Simulation summary

We ran r2SCAN meta-GGA on the neutral Hf_{Ru} defect in RuMoHf2 (space group P4/mmm, #123) (32-atom cell, chemical potentials of the pure elements) and found that its ΔEf is 2.5 eV.

We ran r2SCAN meta-GGA on the Cd_{Na} defect in Ag2ThNa2Se4 (space group C2/m, #12) (site fraction 1/8) and found that its net spin magnetization integrated over the cell is 0.926 Bohr magnetons and its largest local magnetic moment (spin contribution) is 0.266 Bohr magnetons.

We ran r2SCAN meta-GGA on ordered Sr0.5Ca0.5S2 (space group P4/nbm, #125) and found that its mass density is 3.150 g/cm3, its mean nearest-neighbour distance is 2.409 Å, its lattice constant a is 6.017 Å, its lattice parameter c is 7.455 Å and its average distance from S to the nearest atom is 2.101 Å.

We ran r²SCAN+SOC on GaMgNO(100) (space group Pca2_1, #29) (5.6-Å-thick slab) (remark: doubtful: it includes the strain energy of another functional's geometry) and found that its surface energy per unit area is 1.6 J/m2.

We ran GW (G0W0@r²SCAN) on calcite-type FeBO3 (space group R-3c, #167) and found that its computed widest band gap in the vicinity of the Fermi level is 3.494 eV and its computed electronic gap between occupied and empty levels is 3.494 eV.

When Bi2PdCa6(10-10) (space group P-62m, #189) (14.5-Å-thick slab) is calculated with optB88-vdW, the work function Φ is 3.1 eV.

We ran r2SCAN meta-GGA on LaYAg2 (space group P4/mmm) and found that its average volume per atom is 26 Å³ per atom.

We ran DFT (PBEsol) on the (100) surface of Hf3NbCN2 (space group I4mm) (4.5 Å film) and found that its work function Φ is 3.0 eV.